Simulation summary

We ran scalar-relativistic PBE0 on a neutral Kr atom interacting with a neutral Re atom in vacuum (most stable electronic state found, E = 0 for the dissociated atoms) (remark: not checked against measurements) and found that its interaction energy ΔE_int at 0.8 Å is 566.9 eV, its interaction energy ΔE_int at 0.9 Å is 353.3 eV and its interaction energy ΔE_int at 1 Å is 224.4 eV.

When an isolated pair of neutral He and Be atoms (lowest electronic state found, relative to the separate atoms) is calculated with scalar-relativistic Hartree-Fock (remark: not checked against measurements), the interaction energy ΔE_int at 0.05 Å is 1802.0 eV, the interaction energy ΔE_int at 0.07 Å is 1173.9 eV, the interaction energy ΔE_int at 0.1 Å is 724.7 eV, the interaction energy ΔE_int at 0.125 Å is 528.4 eV, the interaction energy ΔE_int at 0.15 Å is 405.2 eV and the interaction energy ΔE_int at 0.2 Å is 262.0 eV.

We ran scalar-relativistic PBE0 on a neutral K atom interacting with a neutral Cu atom in vacuum (most stable electronic state found, E = 0 for the dissociated atoms) (remark: not checked against measurements) and found that its interaction energy ΔE_int at 1.1 Å is 46.14 eV, its interaction energy ΔE_int at 1.2 Å is 29.56 eV, its interaction energy ΔE_int at 1.3 Å is 18.83 eV, its interaction energy ΔE_int at 1.4 Å is 11.97 eV, its interaction energy ΔE_int at 1.5 Å is 7.594 eV and its interaction energy ΔE_int at 1.6 Å is 4.788 eV.

We ran scalar-relativistic r²SCAN on a neutral W atom interacting with a neutral Ir atom in vacuum (most stable electronic state found, E = 0 for the dissociated atoms) (remark: not checked against measurements) and found that its interaction energy ΔE_int at 1 Å is 285.1 eV.

When an isolated pair of neutral Rh and Hg atoms (lowest electronic state found, relative to the separate atoms) is calculated with scalar-relativistic Hartree-Fock (remark: not checked against measurements), the interaction energy ΔE_int at 0.9 Å is 457.6 eV, the interaction energy ΔE_int at 1 Å is 287.7 eV, the interaction energy ΔE_int at 1.1 Å is 186.5 eV, the interaction energy ΔE_int at 1.2 Å is 122.7 eV, the interaction energy ΔE_int at 1.3 Å is 82.63 eV and the interaction energy ΔE_int at 1.4 Å is 56.01 eV.

When an isolated pair of neutral B and Cu atoms (lowest electronic state found, relative to the separate atoms) is calculated with scalar-relativistic r²SCAN (remark: not checked against measurements), the interaction energy ΔE_int at 0.35 Å is 816.4 eV, the interaction energy ΔE_int at 0.4 Å is 586.3 eV, the interaction energy ΔE_int at 0.45 Å is 428.6 eV, the interaction energy ΔE_int at 0.5 Å is 314.5 eV, the interaction energy ΔE_int at 0.6 Å is 169.3 eV and the interaction energy ΔE_int at 0.7 Å is 92.51 eV.

We ran scalar-relativistic PBE0 on a neutral Be atom interacting with a neutral Si atom in vacuum (most stable electronic state found, E = 0 for the dissociated atoms) (remark: not checked against measurements) and found that its interaction energy ΔE_int at 0.25 Å is 930.4 eV, its interaction energy ΔE_int at 0.3 Å is 658.8 eV, its interaction energy ΔE_int at 0.35 Å is 474.7 eV, its interaction energy ΔE_int at 0.4 Å is 346.1 eV, its interaction energy ΔE_int at 0.45 Å is 255.4 eV and its interaction energy ΔE_int at 0.5 Å is 191.0 eV.

When a neutral Sc atom interacting with a neutral Br atom in vacuum (most stable electronic state found, E = 0 for the dissociated atoms) is calculated with scalar-relativistic PBE0 (remark: not checked against measurements), the interaction energy ΔE_int at 0.6 Å is 729.9 eV, the interaction energy ΔE_int at 0.7 Å is 450.7 eV, the interaction energy ΔE_int at 0.8 Å is 291.2 eV, the interaction energy ΔE_int at 0.9 Å is 190.2 eV, the interaction energy ΔE_int at 1 Å is 123.9 eV and the interaction energy ΔE_int at 1.1 Å is 81.50 eV.

When a neutral N atom interacting with a neutral Os atom in vacuum (most stable electronic state found, E = 0 for the dissociated atoms) is calculated with scalar-relativistic CCSD(T) (remark: not checked against measurements; lacks spin-orbit coupling, which matters here), the interaction energy ΔE_int at 0.8 Å is 133.0 eV, the interaction energy ΔE_int at 0.9 Å is 72.86 eV, the interaction energy ΔE_int at 1 Å is 38.78 eV, the interaction energy ΔE_int at 1.1 Å is 18.99 eV, the interaction energy ΔE_int at 1.2 Å is 7.371 eV and the interaction energy ΔE_int at 1.3 Å is 0.490 eV.

When a neutral N atom interacting with a neutral Sr atom in vacuum (most stable electronic state found, E = 0 for the dissociated atoms) is calculated with scalar-relativistic CCSD(T) (remark: not checked against measurements), the interaction energy ΔE_int at 1.8 Å is -0.327 eV and the interaction energy ΔE_int at 2 Å is -0.688 eV.

When a neutral S atom interacting with a neutral Pt atom in vacuum (most stable electronic state found, E = 0 for the dissociated atoms) is calculated with scalar-relativistic Hartree-Fock (remark: not checked against measurements), the interaction energy ΔE_int at 0.7 Å is 573.3 eV, the interaction energy ΔE_int at 0.8 Å is 350.2 eV and the interaction energy ΔE_int at 0.9 Å is 213.4 eV.

When a neutral As atom interacting with a neutral Rh atom in vacuum (most stable electronic state found, E = 0 for the dissociated atoms) is calculated with scalar-relativistic PBE0 (remark: not checked against measurements), the interaction energy ΔE_int at 0.3 Å is 9231.5 eV, the interaction energy ΔE_int at 0.35 Å is 6155.8 eV, the interaction energy ΔE_int at 0.4 Å is 4299.4 eV, the interaction energy ΔE_int at 0.45 Å is 3110.7 eV, the interaction energy ΔE_int at 0.5 Å is 2218.7 eV and the interaction energy ΔE_int at 0.6 Å is 1179.7 eV.

When a neutral Na atom interacting with a neutral W atom in vacuum (most stable electronic state found, E = 0 for the dissociated atoms) is calculated with scalar-relativistic MP2 (remark: not checked against measurements; lacks spin-orbit coupling, which matters here), the interaction energy ΔE_int at 0.9 Å is 142.6 eV, the interaction energy ΔE_int at 1 Å is 94.39 eV, the interaction energy ΔE_int at 1.1 Å is 62.83 eV, the interaction energy ΔE_int at 1.2 Å is 41.67 eV, the interaction energy ΔE_int at 1.3 Å is 27.90 eV and the interaction energy ΔE_int at 1.4 Å is 19.02 eV.

We ran scalar-relativistic r²SCAN on a neutral Mo atom interacting with a neutral Te atom in vacuum (most stable electronic state found, E = 0 for the dissociated atoms) (remark: not checked against measurements) and found that its interaction energy ΔE_int at 0.8 Å is 620.8 eV, its interaction energy ΔE_int at 0.9 Å is 392.3 eV, its interaction energy ΔE_int at 1 Å is 257.4 eV, its interaction energy ΔE_int at 1.1 Å is 171.8 eV, its interaction energy ΔE_int at 1.2 Å is 115.3 eV and its interaction energy ΔE_int at 1.3 Å is 77.52 eV.

We ran scalar-relativistic ωB97M-V on a neutral Ne atom interacting with a neutral Pd atom in vacuum (most stable electronic state found, E = 0 for the dissociated atoms) (remark: not checked against measurements) and found that its interaction energy ΔE_int at 1.1 Å is 46.33 eV, its interaction energy ΔE_int at 1.2 Å is 29.27 eV, its interaction energy ΔE_int at 1.3 Å is 18.45 eV, its interaction energy ΔE_int at 1.4 Å is 11.63 eV, its interaction energy ΔE_int at 1.5 Å is 7.348 eV and its interaction energy ΔE_int at 1.6 Å is 4.659 eV.

We ran scalar-relativistic r²SCAN on a neutral C atom interacting with a neutral Rb atom in vacuum (most stable electronic state found, E = 0 for the dissociated atoms) (remark: not checked against measurements) and found that its interaction energy ΔE_int at 0.125 Å is 10427.3 eV, its interaction energy ΔE_int at 0.15 Å is 7516.7 eV, its interaction energy ΔE_int at 0.2 Å is 4342.5 eV, its interaction energy ΔE_int at 0.25 Å is 2802.0 eV, its interaction energy ΔE_int at 0.3 Å is 1913.3 eV and its interaction energy ΔE_int at 0.35 Å is 1322.3 eV.

When a neutral Ca atom interacting with a neutral As atom in vacuum (most stable electronic state found, E = 0 for the dissociated atoms) is calculated with scalar-relativistic r²SCAN (remark: not checked against measurements), the interaction energy ΔE_int at 0.5 Å is 1210.1 eV, the interaction energy ΔE_int at 0.6 Å is 666.0 eV, the interaction energy ΔE_int at 0.7 Å is 402.5 eV, the interaction energy ΔE_int at 0.8 Å is 259.5 eV, the interaction energy ΔE_int at 0.9 Å is 171.0 eV and the interaction energy ΔE_int at 1 Å is 112.7 eV.

When a neutral Ne atom interacting with a neutral As atom in vacuum (most stable electronic state found, E = 0 for the dissociated atoms) is calculated with scalar-relativistic Hartree-Fock (remark: not checked against measurements), the interaction energy ΔE_int at 0.15 Å is 10972.3 eV, the interaction energy ΔE_int at 0.2 Å is 6332.0 eV, the interaction energy ΔE_int at 0.25 Å is 4057.0 eV, the interaction energy ΔE_int at 0.3 Å is 2666.4 eV, the interaction energy ΔE_int at 0.35 Å is 1809.6 eV and the interaction energy ΔE_int at 0.4 Å is 1267.0 eV.

We ran scalar-relativistic Hartree-Fock on a neutral He atom interacting with a neutral Ta atom in vacuum (most stable electronic state found, E = 0 for the dissociated atoms) (remark: not checked against measurements; lacks spin-orbit coupling, which matters here) and found that its interaction energy ΔE_int at 3.25 Å is 0.083 eV.

When a neutral O atom interacting with a neutral Rb atom in vacuum (most stable electronic state found, E = 0 for the dissociated atoms) is calculated with scalar-relativistic MP2 (remark: not checked against measurements), the interaction energy ΔE_int at 0.45 Å is 848.4 eV, the interaction energy ΔE_int at 0.5 Å is 630.8 eV, the interaction energy ΔE_int at 0.6 Å is 368.4 eV, the interaction energy ΔE_int at 0.7 Å is 219.1 eV, the interaction energy ΔE_int at 0.8 Å is 128.5 eV and the interaction energy ΔE_int at 0.9 Å is 74.91 eV.

We ran scalar-relativistic LDA on a neutral Ni atom interacting with a neutral I atom in vacuum (most stable electronic state found, E = 0 for the dissociated atoms) (remark: not checked against measurements) and found that its interaction energy ΔE_int at 0.7 Å is 681.6 eV, its interaction energy ΔE_int at 0.8 Å is 415.3 eV, its interaction energy ΔE_int at 0.9 Å is 252.4 eV, its interaction energy ΔE_int at 1 Å is 152.0 eV, its interaction energy ΔE_int at 1.1 Å is 92.58 eV and its interaction energy ΔE_int at 1.2 Å is 57.23 eV.

When a neutral Sb atom interacting with a neutral Ir atom in vacuum (most stable electronic state found, E = 0 for the dissociated atoms) is calculated with scalar-relativistic LDA (remark: not checked against measurements), the interaction energy ΔE_int at 0.4 Å is 8480.5 eV, the interaction energy ΔE_int at 0.45 Å is 5890.8 eV, the interaction energy ΔE_int at 0.5 Å is 4231.2 eV, the interaction energy ΔE_int at 0.6 Å is 2339.3 eV, the interaction energy ΔE_int at 0.7 Å is 1342.4 eV and the interaction energy ΔE_int at 0.8 Å is 791.6 eV.

When a neutral Ar atom interacting with a neutral Nb atom in vacuum (most stable electronic state found, E = 0 for the dissociated atoms) is calculated with scalar-relativistic CCSD(T) (remark: not checked against measurements), the interaction energy ΔE_int at 1.4 Å is 27.21 eV, the interaction energy ΔE_int at 1.5 Å is 18.70 eV, the interaction energy ΔE_int at 1.6 Å is 12.83 eV, the interaction energy ΔE_int at 1.8 Å is 5.854 eV, the interaction energy ΔE_int at 2 Å is 2.425 eV and the interaction energy ΔE_int at 2.2 Å is 0.909 eV.

When an isolated pair of neutral K and Sb atoms (lowest electronic state found, relative to the separate atoms) is calculated with scalar-relativistic PBE0 (remark: not checked against measurements), the interaction energy ΔE_int at 1.2 Å is 79.59 eV, the interaction energy ΔE_int at 1.3 Å is 54.65 eV, the interaction energy ΔE_int at 1.4 Å is 37.46 eV, the interaction energy ΔE_int at 1.5 Å is 25.74 eV, the interaction energy ΔE_int at 1.6 Å is 17.79 eV and the interaction energy ΔE_int at 1.8 Å is 8.701 eV.